DFT results

LDA predicts that GaAl2As3 in I-4m2 ((110) biaxial strain, ε = +2.4%) has an E_strained − E_unstrained of 8.695 meV/atom and a half-trace of the in-plane stress tensor (compression negative) of 2.540 GPa.

r2SCAN predicts that zinc-blende HgSe ((110) biaxial strain, ε = -2%) has an E_strained − E_unstrained of 5.201 meV/atom and a half-trace of the in-plane stress tensor (compression negative) of -1.412 GPa.

LDA predicts that B2 FeSi (under biaxial strain of +3% in the (001) plane, other dimensions fixed) has an E_strained − E_unstrained of 34.15 meV/atom and a half-trace of the in-plane stress tensor (compression negative) of 16.89 GPa.

r2SCAN+rVV10 gives PbSnSSe in R3m (+1.6% uniaxial strain along [1-100], other dimensions held) an E_strained − E_unstrained of 0.681 meV/atom and a uniaxial tensile stress (negative in compression) of 0.705 GPa.

PET-OMat-S (machine-learned potential) gives K3VO4 in I-42m ((001) biaxial strain, ε = -2%) an E_strained − E_unstrained of 1.965 meV/atom and a half-trace of the in-plane stress tensor (compression negative) of -0.765 GPa.

SCAN+rVV10 predicts that ScGaAl2N4 in P-42m ((001) biaxial strain, ε = +1%) has an E_strained − E_unstrained of 1.510 meV/atom and a half-trace of the in-plane stress tensor (compression negative) of 2.004 GPa.

r2SCAN gives AgCuHgSnS4 in I-4 ((100) biaxial strain, ε = +1%) an E_strained − E_unstrained of 0.734 meV/atom and a half-trace of the in-plane stress tensor (compression negative) of 0.519 GPa.

MS2 gives CuAu-I ordered InGaAs2 in P-4m2 (+3% uniaxial strain along [001]) an E_strained − E_unstrained of 5.435 meV/atom and a uniaxial tensile stress (negative in compression) of 2.351 GPa.

PBEsol gives ScHfTaO6 in P42nm (+4.5% uniaxial strain along [100]) an E_strained − E_unstrained of 10.25 meV/atom and a uniaxial tensile stress (negative in compression) of 6.385 GPa.

LDA gives AgNCO in Cmcm (+1% biaxial strain in the (100) plane) (remark: doubtful: it relaxed to a cell whose proportions differ from the given one's by over 8%) an E_strained − E_unstrained of 0.467 meV/atom and a half-trace of the in-plane stress tensor (compression negative) of 0.690 GPa.

r2SCAN predicts that Cd4HgSeTe4 in I-4 (uniaxially strained by +1.2% along [110]) has an E_strained − E_unstrained of 0.491 meV/atom and a uniaxial tensile stress (negative in compression) of 0.391 GPa.

r2SCAN predicts that Tl2HgSiSe4 in I-42m (+2.4% shear, axes [110] and [001]) has an E_strained − E_unstrained of 0.407 meV/atom and a shearing stress of 0.203 GPa.

r2SCAN gives Hg2Zn4TeSSe4 in C2 (+3.6% shear, axes [100] and [010]) an E_strained − E_unstrained of 3.159 meV/atom and a shearing stress of 1.120 GPa.

vdW-DF-cx predicts that Rb4SSe in P4/mmm ((001) biaxial strain, ε = +0.5%) has an E_strained − E_unstrained of 0.226 meV/atom and a half-trace of the in-plane stress tensor (compression negative) of 0.171 GPa.

MACE-MPA-0 (machine-learned potential) gives MnFeB2 in Amm2 ((001) biaxial strain, ε = +1.5%) an E_strained − E_unstrained of 4.493 meV/atom and a half-trace of the in-plane stress tensor (compression negative) of 5.928 GPa.

PBEsol predicts that TeSe3O in P1 ((010) biaxial strain, ε = -2%) has an E_strained − E_unstrained of 2.265 meV/atom and a half-trace of the in-plane stress tensor (compression negative) of -0.834 GPa.